First-principles data

| formula | symmetry | system | functional | remark | work function Φ [eV] |
|---|---|---|---|---|---|
| NbW3Te2S2Se4 | - | free-standing 2D crystal | GGA-PBEsol | - | 5.30 |
| HfWCo2Si2(010) surface | Pmc2_1, #26 | 7.1 Å thick layer | GGA-PBE | - | 3.90 |
| ZrTa2C3(10-10) surface | P-3m1, #164 | 8.3 Å thick layer | SCAN | - | 4.53 |
| WMo(001) surface | Imma, #74 | 8.9 Å thick layer | GGA-PBEsol | - | 4.82 |
| PtCuSn2(10-10) surface | P-3m1, #164 | 7.0 Å thick layer | RPBE | - | 4.01 |
| CaLa5(010) surface | C2/m, #12 | 5.6 Å thick layer | GGA-PBEsol | - | 2.03 |
| RuIr(11-20) surface | P-6m2, #187 | 9.5 Å thick layer | GGA-PBE | - | 4.80 |
| chromium(II) telluride | - | (10-10) surface slab, thickness ≈ 10 Å, S substituted for the outermost Te | DFT-LDA | - | 4.73 |
| Ga2AuBi3(11-20) surface | P6/mmm, #191 | 8.2 Å thick layer | GGA-PBEsol | - | 3.99 |
| niobium monophosphide(110) surface | I4_1md, #109 | 4.7 Å thick layer | HSEsol | doubtful | 4.61 |
| LiCd(111) surface | Fd-3m, #227 | 11.2 Å thick layer | DFT-LDA | - | 3.22 |
| Si3CGe2(100) surface | I-4m2, #119 | 5.5 Å thick layer | GGA-PBE | - | 4.93 |
| nickel trialuminide(010) surface | Pnma, #62 | 7.4 Å thick layer | GGA-PBE | - | 3.72 |
| titanium disilicide | - | (001) surface slab, thickness ≈ 9 Å, Zr substituted for the outermost Ti | PW91 | - | 3.46 |
| SrCa5(100) surface | C2/m, #12 | 6.5 Å thick layer | GGA-PBE | - | 2.76 |
| orthorhombic iron diselenide(100) surface | - | 7.0 Å thick layer | DFT-LDA | doubtful | 5.21 |